At the RPBE on r2SCAN+rVV10 geometries level, a shorted FeCAP made of (001)-oriented Pca21 Hf0.5Zr0.5O2 and W(110) electrodes (8 cation planes thick, ordered alloy, bcc W strained to fit the film, abrupt single-domain model, polarization counted from cubic fluorite, with Ta in place of all the outermost cations and 1/2 O added for each outermost cation at its top interface, polarized away from the top interface) (remark: not checked against measurements) shows an out-of-plane E-field in the film (negative if depolarizing) of 0.3 MV/cm.
At the r2SCAN-D4/SMD//B3LYP-D4 with 12 explicit outer waters level, the ligand exchange [Ce(H2O)8]³⁺ + F⁻ → [CeF(H2O)7]²⁺ + H2O in water (remark: the same calculation in ωB97M-V/SMD missed its lab check; the method's mean absolute error on like measurements is 1.9 log units; a structure keeps a stray imaginary mode; Ce's f orbital was held fixed, which can move it by several kJ/mol) shows a base-10 logarithm of the binding constant K at 25 °C of 3.8.